DFT results

clean Pt(111), reaction C6H17N2Si* + H2O → SiMe2(NMe2)2 + OH* at a full inhibitor layer of bis(dimethylamino)dimethylsilane (bound by SiMe2(NMe2)2 → SiC6H17N2* + ½ H2; 1.2 per nm²), 1.67 nm² cell, gas at 10 Pa / transition-state theory on r2SCAN+rVV10 (remark: this method missed its lab check on layers' densities and losses; the loss may only thin the layer) / log10 of the net rate per site in s⁻¹ at 150 °C, for this reaction in the absence of competing ones: -13.6 / log10 of the net rate per site in s⁻¹ at 250 °C, for this reaction in the absence of competing ones: -9.5 / log10 of the net rate per site in s⁻¹ at 350 °C, for this reaction in the absence of competing ones: -7.6 / log10 of the net rate per site in s⁻¹ at 450 °C, for this reaction in the absence of competing ones: -6.3
clean W(110), reaction Hf(OiPr)4 → Hf(OiPr)3* + OiPr* (Hf(OiPr)4 = tetraisopropoxohafnium) at a full inhibitor layer of butanethiol (bound by BuSH → C4H9S* + ½ H2; 6.1 per nm²), 1.48 nm² cell, gas at 10 Pa / transition-state theory on rev-vdW-DF2//r2SCAN+rVV10 (remark: not checked against measurements; a structure isn't fully relaxed; from a constrained structure, not a true saddle; the final products' energy is unknown; with estimated vibrations) / log10 of the net rate per site in s⁻¹ at 150 °C, for this reaction in the absence of competing ones: -110.5 / log10 of the net rate per site in s⁻¹ at 250 °C, for this reaction in the absence of competing ones: -90.5 / log10 of the net rate per site in s⁻¹ at 350 °C, for this reaction in the absence of competing ones: -76.8
amorphous MoO3, OH coverage 4.1 nm⁻² (native MoOx model), reaction Ru(tmm)(CO)3 → Ru(tmm)(CO)2* + CO (Ru(tmm)(CO)3 = tricarbonyl(trimethylenemethane)ruthenium) at a full inhibitor layer of (dimethylamino)trimethylsilane (bound by SiMe3(NMe2) + H* → SiC3H9* + C2H7N; 2.7 per nm²), 1.46 nm² cell, gas at 10 Pa / transition-state theory on r2SCAN+rVV10 (remark: not checked against measurements; one patch of a glass that a learned potential made; with estimated vibrations) / log10 of the net rate per site in s⁻¹ at 350 °C, for this reaction in the absence of competing ones: -12.5
bare Mo(110), reaction C4H10O3P* + H2 → BuPO3H2 + H* at a full inhibitor layer of butylphosphonic acid (bound by BuPO3H2 → PC4H10O3* + ½ H2; 5.9 per nm²), 1.54 nm² cell, gas at 10 Pa / transition-state theory on r2SCAN+rVV10 (remark: this method missed its lab check on layers' densities and losses; a higher saddle may lie on the way; a lower path may exist; other bonds change too; the loss may only thin the layer) / log10 of the net rate per site in s⁻¹ at 150 °C, for this reaction in the absence of competing ones: -10.1 / log10 of the net rate per site in s⁻¹ at 250 °C, for this reaction in the absence of competing ones: -7.6 / log10 of the net rate per site in s⁻¹ at 350 °C, for this reaction in the absence of competing ones: -5.9 / log10 of the net rate per site in s⁻¹ at 450 °C, for this reaction in the absence of competing ones: -4.7
a-TiO2 with a surface OH coverage of 4.1 per nm², reaction O-[C3H9Si]* + TiCl4 → O-TiCl3* + [C3H9Si]Cl at a full inhibitor layer of (dimethylamino)trimethylsilane (bound by SiMe3(NMe2) + H* → SiC3H9* + C2H7N; 3.4 per nm²), less one molecule per cell,, 1.46 nm² cell, gas at 10 Pa / transition-state theory on optB88-vdW//r2SCAN+rVV10 (remark: not checked against measurements; one patch of a glass that a learned potential made; with estimated vibrations) / log10 of the net rate per site in s⁻¹ at 150 °C, for this reaction in the absence of competing ones: -4.4 / log10 of the net rate per site in s⁻¹ at 250 °C, for this reaction in the absence of competing ones: -3.7 / log10 of the net rate per site in s⁻¹ at 350 °C, for this reaction in the absence of competing ones: -3.3
clean Cu(111), reaction [C4H9S]* + Ru(C6H6)(chd) → [C4H9S]Ru(C6H6)* + chd (Ru(C6H6)(chd) = (benzene)(1,3-cyclohexadiene)ruthenium) at a full inhibitor layer of butanethiol (bound by BuSH → C4H9S* + ½ H2; 6.1 per nm²), 1.48 nm² cell, gas at 10 Pa / transition-state theory on rev-vdW-DF2//r2SCAN+rVV10 (remark: not checked against measurements; from a constrained structure, not a true saddle; the final products' energy is unknown; with estimated vibrations) / log10 of the net rate per site in s⁻¹ at 150 °C, for this reaction in the absence of competing ones: -92.9 / log10 of the net rate per site in s⁻¹ at 250 °C, for this reaction in the absence of competing ones: -75.3 / log10 of the net rate per site in s⁻¹ at 350 °C, for this reaction in the absence of competing ones: -63.2
amorphous WO3 slab with a surface OH density of 4.1 per nm², modeling the native oxide on tungsten, reaction Ru(tmm)(CO)3 → Ru(tmm)(CO)2* + CO (Ru(tmm)(CO)3 = tricarbonyl(trimethylenemethane)ruthenium) at a full inhibitor layer of 3-hexyne (bound by hexyne + H* → C6H11*; 2.7 per nm²), 1.46 nm² cell, gas at 10 Pa / transition-state theory on r2SCAN+rVV10 (remark: not checked against measurements; from a constrained structure, not a true saddle; one patch of a glass that a learned potential made; with estimated vibrations) / log10 of the net rate per site in s⁻¹ at 150 °C, for this reaction in the absence of competing ones: -19.2 / log10 of the net rate per site in s⁻¹ at 250 °C, for this reaction in the absence of competing ones: -15.6 / log10 of the net rate per site in s⁻¹ at 350 °C, for this reaction in the absence of competing ones: -13.2
a-Si3N4 with 4.3 F/nm² and 4.3 NH/nm², reaction F* + Hf(OtBu)4 → OtBu* + HfF(OtBu)3 (Hf(OtBu)4 = tetrakis(tert-butoxo)hafnium), 1.16 nm² cell, gas at 10 Pa / transition-state theory on optB88-vdW//r2SCAN+rVV10 (remark: r2SCAN+rVV10 missed its lab check on sticking probabilities; crowded by its periodic images; its edge-sharing tetrahedra may be unusually reactive; one patch of a glass that a learned potential made; the slab has a lower form; with estimated vibrations) / log10 of the net rate per site in s⁻¹ at 150 °C, for this reaction in the absence of competing ones: -3.6 / log10 of the net rate per site in s⁻¹ at 250 °C, for this reaction in the absence of competing ones: -2.9 / log10 of the net rate per site in s⁻¹ at 350 °C, for this reaction in the absence of competing ones: -3.3 / log10 of the net rate per site in s⁻¹ at 450 °C, for this reaction in the absence of competing ones: -3.6